First-principles data

At the r2SCAN meta-GGA level, cubic SrTiO3 (Pm-3m) with Sb on 6.25% of the Ti sites (1.0×10²¹ cm⁻³) (periodic array of neutral dopants, at the undoped r2SCAN lattice) (remark: the same calculation in HSE06 missed its lab check; forms that distort the whole host were lower) shows a relative change in optical effective mass due to spin-orbit coupling for the undoped host with rigid bands at the same electron density of 1 %. According to r2SCAN meta-GGA, Al-site-doped AlAs (F-43m) with 6.8×10²⁰ Cd atoms per cm³ (3.12% of that sublattice) (periodic array of neutral dopants, at the undoped r2SCAN lattice) (remark: the same calculation in HSE06 missed its lab check) has a change in conductivity effective mass on including SOC (pristine host, rigid-band model, same hole density) of 25 %. According to r2SCAN meta-GGA, Ga-site-doped GaSb (F-43m) with 5.5×10²⁰ Ca atoms per cm³ (3.12% of that sublattice) (periodic array of neutral dopants, at the undoped r2SCAN+rVV10 lattice, site symmetry 3m) (remark: the same calculation in HSE06 missed its lab check; another form is close in energy, and other methods may prefer it) has a change in conductivity effective mass on including SOC (pristine host, rigid-band model, same hole density) of 27 %. At the r2SCAN meta-GGA level, Bi-doped Si₃Ge (P-4m2, 3.12% of Ge sites substituted, 3.8×10²⁰ cm⁻³) (ordered alloy, periodic array of neutral dopants, at the undoped r2SCAN lattice) (remark: the same calculation in HSE06 missed its lab check) shows a relative change in optical effective mass due to spin-orbit coupling for the undoped host with rigid bands at the same electron density of 0.0 %. According to r2SCAN meta-GGA, Ta_Ti-doped TiO₂ anatase (I41/amd) at 1.56% Ti-site occupancy (4.6×10^20 cm^-3) (periodic array of neutral dopants, at the undoped r2SCAN lattice) (remark: the same calculation in HSE06 missed its lab check) has a relative change in optical effective mass due to spin-orbit coupling for the undoped host with rigid bands at the same electron density of 0.0 %. According to r2SCAN meta-GGA, Te-site-doped CdTe (F-43m) with 4.5×10²⁰ As atoms per cm³ (3.12% of that sublattice) (periodic array of neutral dopants, at the undoped r2SCAN+rVV10 lattice) (remark: the same calculation in HSE06 missed its lab check) has a change in conductivity effective mass on including SOC (pristine host, rigid-band model, same hole density) of 8 %.